| compound | symmetry | system | functional | EA [eV] |
|---|---|---|---|---|
| BiPO4 | Cmcm | (001) surface, 7.2 Å film | PBEsol | 3.20 |